Calculated properties

- O7RuY3 (space group Amm2, No. 38): r2SCAN meta-GGA elastic constant (C11) 298 GPa, elastic constant (C12) 127 GPa, elastic constant (C13) 77.5 GPa, elastic constant (C22) 293 GPa, elastic constant (C23) 93.5 GPa, elastic constant (C33) 136 GPa
- CaO11Ti5 (space group Pnma, No. 62): r2SCAN meta-GGA elastic constant (C44) 70.7 GPa, elastic constant (C55) 66.1 GPa, elastic constant (C66) 70.0 GPa
- Ga3PdZr2 (space group Cm, No. 8): r2SCAN meta-GGA elastic constant (C44) 79.7 GPa, elastic constant (C55) 62.3 GPa, elastic constant (C66) 73.2 GPa, elastic constant (C15) 11.5 GPa, elastic constant (C25) 5.4 GPa, elastic constant (C35) 0.7 GPa
- Ni2Sn2Sr (space group C2/m, No. 12): r2SCAN meta-GGA (remark: elastically unstable) elastic constant (C44) 16.5 GPa, elastic constant (C55) 31.9 GPa, elastic constant (C66) -5.7 GPa, elastic constant (C15) 4.9 GPa, elastic constant (C25) -12.0 GPa, elastic constant (C35) 0.3 GPa